First-principles data

- Li3FeN2 in Ibam, (121) surface: DFT (r2SCAN) ionization energy 2.77 eV